First-principles data

PET-OMAD-S (machine-learned potential) predicts that Bi2ScAlO6 (P4/mmm) (at 10 GPa) has a V/N of 11.2 Å3/atom.
PBEsol gives NbTiN<sub>2</sub> (P4/mmm, No. 123) (in the unit cell of HfTiN<sub>2</sub>) an average distance from each atom to its closest neighbor of 2.183 Å and a Nb-site bond length averaged over the 6 nearest neighbours of 2.188 Å.